{"formula": "monoclinic SrNb(PO4)2", "sg": "C2/m, monoclinic", "xc": "r2SCAN meta-GGA", "elastic constant C11 [GPa]": 93.9, "elastic constant C12 [GPa]": 50.5, "elastic constant C13 [GPa]": 30.6, "elastic constant C22 [GPa]": 180, "elastic constant C23 [GPa]": 80.3, "elastic constant C33 [GPa]": 110}
{"formula": "orthorhombic SrHgGeSe4", "sg": "Ama2, orthorhombic", "xc": "r²SCAN+rVV10", "elastic constant C44 [GPa]": 25.2, "elastic constant C55 [GPa]": 16.8, "elastic constant C66 [GPa]": 12.0}
{"formula": "cubic Ba2InZrO6", "sg": "Fm-3m, cubic", "xc": "r2SCAN meta-GGA", "elastic constant C11 [GPa]": 241, "elastic constant C12 [GPa]": 74.9, "elastic constant C44 [GPa]": 59.5}
{"formula": "monoclinic MnZr4Te8", "sg": "C2/m, monoclinic", "xc": "r²SCAN+rVV10", "elastic constant C11 [GPa]": 65.1, "elastic constant C12 [GPa]": 22.7, "elastic constant C13 [GPa]": 23.2, "elastic constant C22 [GPa]": 90.9, "elastic constant C23 [GPa]": 22.4, "elastic constant C33 [GPa]": 91.7}
{"formula": "tetragonal Sc2CrRh9", "sg": "P4/mmm, tetragonal", "xc": "r2SCAN meta-GGA", "elastic constant C11 [GPa]": 312, "elastic constant C12 [GPa]": 165, "elastic constant C13 [GPa]": 167, "elastic constant C33 [GPa]": 305, "elastic constant C44 [GPa]": 141, "elastic constant C66 [GPa]": 144}
{"formula": "orthorhombic Mg8ZnIn2", "sg": "Immm, orthorhombic", "xc": "r2SCAN meta-GGA", "elastic constant C44 [GPa]": 24.3, "elastic constant C55 [GPa]": 12.9, "elastic constant C66 [GPa]": 31.0}
{"formula": "tetragonal Rh2AgZn9", "sg": "P4/mmm, tetragonal", "xc": "r2SCAN meta-GGA", "elastic constant C11 [GPa]": 161, "elastic constant C12 [GPa]": 116, "elastic constant C13 [GPa]": 114, "elastic constant C33 [GPa]": 164, "elastic constant C44 [GPa]": 74.5, "elastic constant C66 [GPa]": 72.8}
{"formula": "orthorhombic Ba5TaN4F2", "sg": "Amm2, orthorhombic", "xc": "r2SCAN meta-GGA", "elastic constant C11 [GPa]": 101, "elastic constant C12 [GPa]": 48.7, "elastic constant C13 [GPa]": 39.4, "elastic constant C22 [GPa]": 78.6, "elastic constant C23 [GPa]": 36.9, "elastic constant C33 [GPa]": 118}
{"formula": "Rh5Zn", "sg": "C2/m", "xc": "r2SCAN meta-GGA", "elastic constant C11 [GPa]": 422, "elastic constant C12 [GPa]": 174, "elastic constant C13 [GPa]": 153, "elastic constant C22 [GPa]": 427, "elastic constant C23 [GPa]": 149, "elastic constant C33 [GPa]": 447}
{"formula": "orthorhombic ordered Ba0.125Sr0.375Ca0.5", "sg": "Pmn2_1, orthorhombic", "xc": "r2SCAN meta-GGA", "elastic constant C44 [GPa]": 5.1, "elastic constant C55 [GPa]": 4.7, "elastic constant C66 [GPa]": 6.0}
{"formula": "KCu2H3Se2O10", "sg": "C2/m", "xc": "r2SCAN meta-GGA", "elastic constant C11 [GPa]": 128, "elastic constant C12 [GPa]": 36.7, "elastic constant C13 [GPa]": 35.8, "elastic constant C22 [GPa]": 79.6, "elastic constant C23 [GPa]": 34.5, "elastic constant C33 [GPa]": 71.6}
{"formula": "Rb2Se3", "sg": "Cmc21", "xc": "r²SCAN+rVV10", "elastic constant C44 [GPa]": 8.9, "elastic constant C55 [GPa]": 12.8, "elastic constant C66 [GPa]": 11.7}
{"formula": "monoclinic Zr3Ni2Ge4", "sg": "C2/m, monoclinic", "xc": "r2SCAN meta-GGA", "elastic constant C44 [GPa]": 58.1, "elastic constant C55 [GPa]": 50.9, "elastic constant C66 [GPa]": 90.4, "elastic constant C15 [GPa]": -14.1, "elastic constant C25 [GPa]": 18.0, "elastic constant C35 [GPa]": -16.3}
{"formula": "CuInF5", "sg": "C2/c", "xc": "r2SCAN meta-GGA", "elastic constant C11 [GPa]": 156, "elastic constant C12 [GPa]": 30.2, "elastic constant C13 [GPa]": 65.1, "elastic constant C22 [GPa]": 100, "elastic constant C23 [GPa]": 77.7, "elastic constant C33 [GPa]": 175}
{"formula": "orthorhombic Ba3SrPd", "sg": "Pmn2_1, orthorhombic", "xc": "r²SCAN+rVV10", "elastic constant C44 [GPa]": 3.2, "elastic constant C55 [GPa]": 7.1, "elastic constant C66 [GPa]": 6.9}
{"formula": "monoclinic CsNH2SO3 (cesium sulfamate)", "sg": "P2_1/c, monoclinic", "xc": "r2SCAN meta-GGA", "elastic constant C46 [GPa]": -1.0}